Simulation summary

With ωB97X-D3(BJ), we obtain for gaseous Ir(MeCp)(cod) (name: (1,5-cyclooctadiene)(methylcyclopentadienyl)iridium) a Hirshfeld charge on the Ir atom of 0.19 e, a Hirshfeld charge on the methylcyclopentadienyl ligand of 0.01 e and a Hirshfeld charge on the 1,5-cyclooctadiene ligand of -0.20 e.

Calculations on gaseous IrHCl2⁺ (quartet, cation of: dichlorohydridoiridium) with ωB97X-D3(BJ) yield a Hirshfeld charge on the Ir atom of 0.65 e, a Hirshfeld charge on the H atom of 0.10 e, a Hirshfeld charge on each Cl atom of 0.12 e, a Hirshfeld spin population on the Ir atom of 2.05, a Hirshfeld spin population on the H atom of -0.01 and a Hirshfeld spin population on each Cl atom of 0.48.

With ωB97X-D3(BJ), we obtain for gaseous IrO2H⁺ (doublet, cation of: hydridodioxoiridium) a Hirshfeld charge on the Ir atom of 0.96 e, a Hirshfeld charge on each O atom of -0.04 e, a Hirshfeld charge on the H atom of 0.12 e, a Hirshfeld spin population on the Ir atom of 0.68, a Hirshfeld spin population on each O atom of 0.15 and a Hirshfeld spin population on the H atom of 0.02.

Calculations on gaseous Ir(acac)(C4H6)⁺ (doublet, cation of: (acetylacetonato)(butadiene)iridium) with ωB97X-D3(BJ) yield a Hirshfeld charge on the Ir atom of 0.48 e, a Hirshfeld charge on the acetylacetonato ligand of 0.11 e, a Hirshfeld charge on the butadiene ligand of 0.41 e, a Hirshfeld spin population on the Ir atom of 0.94, a Hirshfeld spin population on the acetylacetonato ligand of 0.05 and a Hirshfeld spin population on the butadiene ligand of 0.01.

Calculations on gaseous Ir(OH) (name: hydroxoiridium) with ωB97X-D3(BJ) yield a Hirshfeld charge on the Ir atom of 0.12 e, a Hirshfeld charge on the hydroxo ligand of -0.12 e, a Hirshfeld spin population on the Ir atom of 1.84 and a Hirshfeld spin population on the hydroxo ligand of 0.16.

Calculations on gaseous IrOF4 (name: tetrafluorooxoiridium) with ωB97X-D3(BJ) yield a Hirshfeld charge on the Ir atom of 0.85 e, a Hirshfeld charge on the O atom of -0.08 e, a least positive Hirshfeld charge on one F atom of -0.25 e, a most positive Hirshfeld charge on one F atom of -0.13 e, a Hirshfeld spin population on the Ir atom of 0.50 and a Hirshfeld spin population on the O atom of 0.39.

With ωB97X-D3(BJ), we obtain for gaseous Ir(MeCp)(C2H4)⁻ (doublet, anion of: (ethylene)(methylcyclopentadienyl)iridium) a Hirshfeld charge on the Ir atom of -0.02 e, a Hirshfeld charge on the methylcyclopentadienyl ligand of -0.51 e, a Hirshfeld charge on the ethylene ligand of -0.47 e, a Hirshfeld spin population on the Ir atom of 0.74, a Hirshfeld spin population on the methylcyclopentadienyl ligand of 0.19 and a Hirshfeld spin population on the ethylene ligand of 0.07.

With ωB97X-D3(BJ), we obtain for gaseous Ir(acac)(CO)2⁺ (doublet, cation of: (acetylacetonato)dicarbonyliridium) a Hirshfeld charge on the Ir atom of 0.47 e, a Hirshfeld charge on the acetylacetonato ligand of 0.13 e, a Hirshfeld charge on each carbonyl ligand of 0.20 e, a Hirshfeld spin population on the Ir atom of 0.97, a Hirshfeld spin population on the acetylacetonato ligand of 0.02 and a Hirshfeld spin population on each carbonyl ligand of 0.00.

Calculations on gaseous IrOBr2⁻ (triplet, anion of: dibromooxoiridium) with ωB97X-D3(BJ) yield a Hirshfeld charge on the Ir atom of 0.07 e, a Hirshfeld charge on the O atom of -0.31 e, a Hirshfeld charge on each Br atom of -0.38 e, a Hirshfeld spin population on the Ir atom of 1.17, a Hirshfeld spin population on the O atom of 0.69 and a Hirshfeld spin population on each Br atom of 0.07.

With ωB97X-D3(BJ), we obtain for gaseous IrCp(thf)⁺ (doublet, cation of: (cyclopentadienyl)(tetrahydrofuran)iridium) a Hirshfeld charge on the Ir atom of 0.23 e, a Hirshfeld charge on the cyclopentadienyl ligand of 0.36 e, a Hirshfeld charge on the tetrahydrofuran ligand of 0.41 e, a Hirshfeld spin population on the Ir atom of 0.76, a Hirshfeld spin population on the cyclopentadienyl ligand of 0.20 and a Hirshfeld spin population on the tetrahydrofuran ligand of 0.04.

Calculations on gaseous Ir(EtCp)(C2H4)2 (name: (ethylcyclopentadienyl)bis(ethylene)iridium) with ωB97X-D3(BJ) yield a Hirshfeld charge on the Ir atom of 0.20 e, a Hirshfeld charge on the ethylcyclopentadienyl ligand of 0.04 e and a Hirshfeld charge on each ethylene ligand of -0.12 e.

With ωB97X-D3(BJ), we obtain for gaseous IrO4 (name: iridium tetroxide) a Hirshfeld charge on the Ir atom of 0.93 e, a Hirshfeld charge on each O atom of -0.23 e, a Hirshfeld spin population on the Ir atom of 0.40 and a Hirshfeld spin population on each O atom of 0.15.